Calculated properties

zincblende GaAs, oxygen atom occupying an arsenic lattice site, neutral, 1 unpaired electron, O relaxed off the site
functional: r2SCAN
distance from O to Ga (the 3 nearest Ga among the neighbors of O and of its starting site): 2.00 Å
stretching force constant between O and Ga (the 3 nearest Ga among the neighbors of O and of its starting site): 4.2 eV/Å²
distance from O to Ga (the 4th nearest Ga among the neighbors of O and of its starting site): 3.02 Å
stretching force constant between O and Ga (the 4th nearest Ga among the neighbors of O and of its starting site): -0.1 eV/Å²

clean cubic TaN(100) in a distorted geometry, surface Ta atom (bonded to 5 N, and to N of the adsorbate; 0.5 Å below the adsorbate-free surface's top heavy atom) beside reacted SiMe3(NHSiMe3) (split into C3H10NSi (on Ta) and C3H9Si (on Ta)), coverage 0.65 per nm²
functional: RPBE ΔSCF on r²SCAN+rVV10 geometries
remark: its lab check passed, but had no case like this; the thin slab distorts; the surface is metastable, as it has a lower form; the slab is probably too thin, so it may be 0.4 eV off; other products may be lower
core-level Ta 4f7/2 binding-energy shift (relative to the substrate's own line): 0.01 eV

O interstitial in amorphous InGaZnO4, at a site where it rests at charge 0 as a peroxide ion, with O bonded to In at 2.16 Å, In at 2.40 Å, and O bonded to Ga at 1.86 Å, In at 2.24 Å
functional: HSE06
remark: a learned potential made the glass; not checked against measurements, and a related check on crystals missed; the RPA puts such levels lower in energy; one site in one model
transition level below conduction band (0/-2): 1.27 eV

Ta segregant at the Ti-terminated Mo(110)/TiN(111) coincidence interface, one solute atom per 0.98 nm², matched at 14:13 surface cells, rotated by 0.8°, TiN strained by 0.2% and -2.7%
functional: PBEsol
remark: the same calculation in r2SCAN missed its lab check; an idealized interface, with no sites tried inside the TiN
Rice-Wang change in the work of separation per solute atom (negative if embrittling) (solute on the Mo fracture surface): -0.11 eV

wurtzite ZnO, defect pair of a tin atom occupying a zinc lattice site and an indium atom occupying a zinc lattice site, charge +1, atom: In with 4 O at 2.07 to 2.12 Å, part of the defect
functional: PBEsol ΔSCF on r²SCAN geometries
remark: such values missed their lab check, which had only other elements; less sure, as charge may have moved towards the hole
core-level In 3d binding-energy shift (relative to In on Zn's site at charge +1): -0.28 eV

tetragonal LaC2, r2SCAN structure
functional: r²SCAN+SOC
product ρλ of resistivity and mean free path (constant mean free path, along a): 15.0 ×10⁻¹⁶ Ω m²
product ρλ of resistivity and mean free path (constant mean free path, along c): 9.69 ×10⁻¹⁶ Ω m²
product ρλ of resistivity and mean free path (constant mean free path, from the conductivity's mean over directions): 12.7 ×10⁻¹⁶ Ω m²

monoclinic ZrO2(-111) hydroxylated to 4.5 bridged OH groups/nm², C atom (bonded to 2 C and N) of intact adsorbed aniline, coverage 0.75 per nm²
functional: HSE06 ΔSCF on r²SCAN+rVV10 geometries
remark: its lab check passed, but had no case like this; a bond of the surface opens
core-level C 1s binding energy (from the vacuum level of the adsorbate-free surface, calibrated to one measured line): 290.67 eV

a-Si3N4 slab terminated by NH2 (4.3 nm⁻²) and NH (4.3 nm⁻²), reaction Ru(dmbd)(CO)3 → RuC9H10O3(NH2)* (in which the surface's Si-N bond parts, with what it took from the surface in brackets; Ru(dmbd)(CO)3 = tricarbonyl(2,3-dimethylbutadiene)ruthenium) at a full inhibitor layer of butanal (bound by butanal → C4H8O*; 0.9 per nm²), 1.16 nm² cell
functional: optB88-vdW//r²SCAN+rVV10
remark: not checked against measurements; its edge-sharing tetrahedra may be unusually reactive; one patch of a glass that a learned potential made; the slab has a lower form
transition-state energy (relative to the separated reactants): 0.43 eV
activation barrier (from the adsorbed state): 1.41 eV
shift of the transition-state energy by the inhibitor (inhibited less uninhibited surface, each at its best site): -0.42 eV
reaction energy (from the separated reactants to the adsorbed products): -0.05 eV

amorphous gallium zinc oxide with an atomic Ga:Zn ratio of 1:1, Ga atom (neighbours O at 1.86, 1.91 and 2.07 Å; nearest metal Zn at 3.17 Å; 1.57 Å from the defect) with the most spin in its sphere at an O vacancy (charge +1; the missing O was bonded to 2 Ga and 1 Zn; nearest metals Ga at 1.6 Å, Zn at 2.6 Å, Ga at 2.7 Å, Ga at 3.1 Å and Zn at 3.2 Å)
functional: r2SCAN
remark: a learned potential made the glass; this form is never the stable one in HSE06
net s spin on the atom (in its PAW sphere): 0.210 electrons
net p spin on the atom (in its PAW sphere): 0.118 electrons
net d spin on the atom (in its PAW sphere): 0.000 electrons

otherwise hydrogen-terminated 4H-SiC(000-1) surface, reaction H(g) + CH3* → CH4(g) (abstraction by a radical) at a surface C atom, a neighbouring C bears H, 0.98 nm² cell
functional: HSE06-D3(BJ)//r²SCAN+rVV10 with a ωB97M-V cluster correction
remark: not checked against measurements
adsorption energy before reaction (negative if bound): 0.03 eV
reaction energy (from the separated reactants to the separated products): -0.87 eV
reaction energy (from the separated reactants to the adsorbed products, before desorption): -1.03 eV
desorption energy of the gaseous product: 0.17 eV

wurtzite AlN, defect pair of an aluminum-site vacancy and a boron atom occupying an aluminum lattice site, charge 0, spin 3/2, about C1 symmetry, nucleus: Al with 4 N at 1.87 to 1.93 Å, 1.93 Å from the atom with the most spin
functional: HSE06
remark: the isotropic part lacks core polarization
isotropic ²⁷Al hyperfine coupling a: -8.93 MHz
axial ²⁷Al hyperfine coupling b (A∥ = a + 2b): 0.21 MHz

a free-standing (001) film of 6 cation layers cut from tetragonal (P42/nmc) Hf0.5Zr0.5O2, indexed on a 3.6 × 3.6 × 5.2 Å cell, Hf and Zr in alternate planes, with 1 × (O replaced by NH) on each face per 26 Å² cell
functional: one-shot HSE06 on r²SCAN+rVV10 orbitals and geometries
remark: not checked against measurements; sensitive to the arrangement of H
change in ionisation energy from the bare film (from the bulk band edge, mean of both faces): -0.99 eV